DFT results

compound & system & theory & remark & lowest-formation-energy charge state with the Fermi level at the valence band edge of amorphous Si3N4 [e] & equilibrium charge state at EF = EC in a-Si3N4 [e] \\
\hline
missing O atom near the SiO2-on-Si3N4 interface & at a depth of 0.4 Å in amorphous Si3N4 from interface 2, 2-fold coordinated by Si & HISS & one site in one model; shallow levels aren't counted & 2 & 0.00 \\